Computed values

crystal; symmetry; case; functional; remark; Rh displacement from the ideal lattice site [angstrom]
zinc-blende Ge0.5Si0.5; No. 216; Rh-on-Si substitution, ordered host, defect in charge state 0, spin 2S = 1; r2SCAN; rough, as its electronic state depends on the k-points; 0.07